1. orthorhombic LiAg2Au in #69: DFT (LDA) density of states within about 0.4 eV of the Fermi energy 0.263 states/eV per atom, ΔE_mix vs. I4/mmm LiAg3 and I4/mmm LiAu3 -32.11 meV atom⁻¹
2. monoclinic RuRhO4 in #14, substitutional As on the O site (next to 2 Rh and 1 Ru), 6.25% As doping: optB88-vdW density of states within about 0.4 eV of the Fermi energy 0.583 states/eV per atom
3. Nb2CN in Imm2, B substituting for C, 25% B: DFT-r2SCAN density of states within about 0.4 eV of the Fermi energy 0.564 states/eV per atom
4. WC-type TaN, substitutional O on the N site, 25% O doping: DFT (LDA) density of states within about 0.4 eV of the Fermi energy 0.332 states/eV per atom